First-principles data

Hf2TiHg3B4 in P-3m1 | DFT-PBEsol | atomic volume: 13.8 Å3/atom
Ti3Ta5C4 in R3m, no. 160 | DFT-r2SCAN | atomic volume: 13.6 Å3/atom
monolayer SnS on Ga(010) | r2SCAN+rVV10 (remark: the sheet didn't stay whole) | rigid work of separation: 0.966 J m-2 | equilibrium interlayer distance d_eq: 2.64 Å | contact work function: 4.86 eV | VL shift on addition of the two-dimensional layer: -0.792 eV
TiO2(101) [I41/amd]/Ta3N5(001) [Cmcm] interface | r2SCAN+rVV10 | work of separation: 2.16 J m-2 | minimum interfacial distance: 1.91 Å | interface dipole (ID): 1.63 eV
CaTiO3(001) [Pnma]/Bi2Al4O9(010) [Pbam] interface | r2SCAN+rVV10 | work of separation: 0.446 J m-2 | minimum interfacial distance: 2.40 Å | interface dipole (ID): 0.525 eV
P2/c MgWO4(11-1) on P21/c ZrO2(11-1), fit 2 | r2SCAN+rVV10 with HSE06 band edges | barrier height for holes going from the film to the substrate: -0.868 eV | barrier height for electrons going from the substrate to the film: -1.26 eV
Hf3P in Cmcm, no. 63, partner: sapphire(0001), face: (0 1 0) | r2SCAN+rVV10 | adhesion energy per unit area on α-Al2O3(0001) calculated with r2SCAN+rVV10: 1.97 J m-2 | W_adh/(2γ_film) on a sapphire(0001) substrate calculated with r²SCAN+rVV10: 0.44 | interfacial energy with sapphire(0001) (r2SCAN+rVV10): 2.42 J m-2
Fd-3m NdPt2(100) on Fm-3m CaS(100) | r2SCAN+rVV10 (remark: this method failed a lab check: work of separation) | work of separation: 1.16 J m-2
bilayer Cu2Cl(OH)3 | r2SCAN+rVV10 | work of separation: 0.694 J m-2 | tangential interface stiffness (K_t): 39.9 GPa/nm | vertical distance between the layers' facing surface atoms: 1.49 Å
Nb2C(011) [Pnma]/ScF3(100) [Pm-3m] interface | r2SCAN+rVV10 with HSE06 band edges (remark: this method failed a lab check: a barrier's change between two metals on one substrate) | n-type Schottky barrier height: 1.87 eV | p-type Schottky barrier height: 6.92 eV
LiPaN2 in I41/amd, no. 141 | DFT-r2SCAN | atomic volume: 13.9 Å3/atom
La3Pt deposited on HfO2 | DFT-r2SCAN (remark: a learned potential made the glass; this method failed a lab check: effective work function on HfO₂) | Φ_m,eff: 3.30 eV
BaNb2O6(021) [C2221] with a ZrSe3(101) [P21/m] overlayer | r2SCAN+rVV10 with HSE06 band edges | barrier height for holes going from the film to the substrate: 3.30 eV | barrier height for electrons going from the substrate to the film: -0.0972 eV
Hf9CdSn2 in P4/mmm, no. 123 | DFT-PBEsol | magnetic moment: 0.00 μ_B/atom
Ir deposited on ZrO2 | DFT-r2SCAN (remark: a learned potential made the glass) | Φ_m of the separated electrode: 5.22 eV | unrelaxed work of adhesion: 1.94 J m-2
film of Pb(111) on V2C(110) (ζ-Fe2N type) | r2SCAN+rVV10 | work of separation: 2.20 J m-2 | W_adh (upper limit 2 × metal surface energy): 0.931 J m-2 | equilibrium wetting angle θ_eq: 0 ° | interlayer distance at the interface: 1.89 Å
film of Ru(0001) on ZnO(11−20) (wurtzite type) | r2SCAN+rVV10 | interlayer distance at the interface: 2.09 Å
ZrC(100)/PbI2 monolayer contact | r2SCAN+rVV10 | rigid work of separation: 0.312 J m-2 | equilibrium interlayer distance d_eq: 3.38 Å | contact work function: 3.94 eV | VL shift on addition of the two-dimensional layer: -0.154 eV
Hf6CoGe2 in P-62m, no. 189 | DFT-r2SCAN | shear modulus: 70 GPa | Young's modulus E: 180 GPa
TlInTeO6 in P321, no. 150 | DFT-r2SCAN | shear modulus: 55 GPa | Young's modulus E: 148 GPa
Mo3Si(100) [Pm-3n]/CaO(100) [Fm-3m] interface | r2SCAN+rVV10 with HSE06 band edges (remark: this method failed a lab check: a barrier's change between two metals on one substrate) | n-type Schottky barrier height: 1.80 eV | p-type Schottky barrier height: 3.51 eV
Fm-3m CaS(100) on I4/mmm Sr2ZnN2(001) | r2SCAN+rVV10 | work of separation: 1.27 J m-2 | minimum interfacial distance: 2.66 Å | interface dipole (ID): 2.66 eV
SrZn2P2(0001) [P-3m1] with a SrWO4(101) [I41/a] overlayer | r2SCAN+rVV10 with HSE06 band edges | barrier height for holes going from the film to the substrate: -3.24 eV | barrier height for electrons going from the substrate to the film: 1.26 eV
MgPd11P2 in P4/mmm, (201) surface | DFT-r2SCAN | surface energy γ: 1.57 J m-2